First-principles data

* tetragonal GaPSe₄ [P4̄2c], Sb atom occupying a Se lattice site, 1 in 32: TM calculated widest gap in the density of states around E_F 0.829 eV, calculated energy of the lowest unoccupied state relative to the highest occupied state 0.310 eV
* monoclinic Sr₄SbBr₅ [C2/m], neutral Sr vacancy (next to 4 Br and 2 Sb), 30-atom cell: r2SCAN0 calculated widest gap in the density of states around E_F 2.211 eV, calculated energy of the lowest unoccupied state relative to the highest occupied state 2.211 eV
* rhombohedral ordered YSc₂.₅In₀.₅N₄ [R3m], S atom occupying a N lattice site (site 3 of 8), 1 in 24: HSE06 calculated widest gap in the density of states around E_F 1.050 eV, calculated energy of the lowest unoccupied state relative to the highest occupied state 0.000 eV
* triclinic PbCd₂Hg₂Se₅ [P1]: HSE12s calculated widest gap in the density of states around E_F 1.481 eV, calculated energy of the lowest unoccupied state relative to the highest occupied state 1.481 eV